Simulation summary

- Sn<sub>3</sub>Ru<sub>6</sub>WLu<sub>2</sub> [No. 71], (132) surface: DFT-r2SCAN surface energy 1.97 J m⁻²
- ZnBaSb<sub>2</sub>Te<sub>5</sub> [No. 63], (023) surface: DFT-r2SCAN surface energy 0.22 J m⁻²
- VNbS<sub>6</sub> [No. 6], (001) surface: r2SCAN+rVV10 surface energy 0.18 J m⁻²
- CuCsTe<sub>3</sub> [No. 15], (130) surface: r2SCAN+rVV10 surface energy 0.28 J m⁻²
- BiPb<sub>8</sub>Pd<sub>9</sub>CoZr<sub>9</sub> [No. 157], (10-10) surface: DFT-r2SCAN surface energy 1.42 J m⁻²
- CoLaSi<sub>2</sub> [No. 63], (151) surface: DFT-r2SCAN surface energy 1.35 J m⁻²
- Al<sub>2</sub>Cu<sub>7</sub>MnSi<sub>2</sub> [No. 13], (010) surface: DFT-r2SCAN surface energy 1.18 J m⁻²
- HgGa6GeAs8 [F-43m, #216], (210) slab: DFT-r2SCAN surface energy 0.72 J m⁻²
- HgSe [No. 136], (100) surface: r2SCAN+rVV10 surface energy 0.14 J m⁻²
- PtFr<sub>2</sub>Sb<sub>2</sub> [No. 63], (130) surface: DFT-r2SCAN (remark: perhaps lowered by a distortion) surface energy 0.17 J m⁻²
- MnSeO3 [Pnma], (001) surface: r2SCAN+U surface energy 0.30 J m⁻²
- Mn<sub>3</sub>YB<sub>2</sub> [No. 191], (10-11) surface: DFT-r2SCAN surface energy 2.19 J m⁻²
- Ga<sub>7</sub>Fe<sub>9</sub> [No. 65], (010) surface: DFT-r2SCAN surface energy 1.50 J m⁻²
- Na3AgCd2Bi2O [Immm], (013) surface: DFT-r2SCAN surface energy 0.37 J m⁻²
- B<sub>4</sub>C [No. 9], (101) surface: DFT-r2SCAN (remark: may be polar) surface energy 3.44 J m⁻²
- NdCsTe<sub>4</sub> [No. 125], (001) surface, alternate slab termination: r2SCAN+rVV10 (remark: may be polar) surface energy 0.63 J m⁻²
- Cu2Sc3S3 [I4/mmm], (001) surface: DFT-r2SCAN surface energy 0.41 J m⁻²
- Fe4Ir [I4/m], (310) surface: DFT-r2SCAN surface energy 2.54 J m⁻²
- ReTiPb<sub>2</sub>O<sub>6</sub> [No. 12], (31-1) surface: DFT-r2SCAN surface energy 0.98 J m⁻²
- Co<sub>2</sub>Mn<sub>2</sub>Si [No. 166], (11-20) surface: DFT-r2SCAN surface energy 2.08 J m⁻²
- Sc<sub>2</sub>YbS<sub>4</sub> [No. 62], (203) surface: DFT-r2SCAN surface energy 0.84 J m⁻²
- TlKBr<sub>4</sub> [No. 52], (120) surface: r2SCAN+rVV10 surface energy 0.19 J m⁻²
- tetragonal Fe2B [I4/mcm], (332) surface: DFT-r2SCAN surface energy 2.83 J m⁻²
- LiLa3HfTiO9 [Pc], (10-1) surface: DFT-r2SCAN surface energy 1.17 J m⁻²